Simulation summary

## amorphous HfO2 with 6.7 OH per nm² plus the O-MoO2Br* groups left by O-H* + MoO2Br2 → O-MoO2Br* + HBr, H2 adsorbed, A = 1.19 nm², P = 10 Pa
transition-state theory on HSE06-D3(BJ)//r2SCAN+rVV10 results
remark: not checked against measurements; one patch of a glass that a learned potential made
log10 θ_eq of the intact molecule at 250 °C, neglecting reactions: -7.3